First-principles data

Bi$_3$AuCa$_3$Ba$_2$ (space group P6$_3$/mcm); GGA-PBE; enthalpy of formation: -0.89 eV per atom
FeNaPO$_5$ (space group P1); r2SCAN+U; enthalpy of formation: -2.05 eV per atom